Simulation summary

[HSE06@PBE] orthorhombic perovskite SrZrO₃ (Pnma), (001) slab, 8.6 Å thick layer: CBM depth below vacuum = 1.7 eV
[PBEsol] Ta3Mo2 (Fmmm), (010) surface, 9.2 Å film: WF = 4.8 eV
[r2SCAN+SOC] Rh2 Ru5 (C2/m), (100) slab, 8.8 Å thick layer (remark: doubtful: it includes the strain energy of another functional's geometry): surface energy σ = 2.9 J m⁻²
[PBEsol] Au1 Ga1 Te2 (R3m), (112̄0) slab, 8.9 Å thick layer: ionization energy = 4.9 eV
[r²SCAN] Al1 Rh1 Th1 (P6̄2m), (101̄0) slab, 12.3 Å thick layer: WF = 2.8 eV
[rev-vdW-DF2] Ge2 Sb1 Sc1 Se5 (P3m1), atomically thin sheet, thickness 1 layer: electron effective mass m* = 0.68 m₀
[r²SCAN] Sb2 Sr1 Zn2 (P3̄m1), (112̄0) slab, 6.7 Å thick layer: ionization energy = 3.9 eV
[PET-OMAD-S+D3(BJ) (machine-learned potential)] S6 Sn2 Ti1 (C2/m): ΔEf = -0.8 eV per atom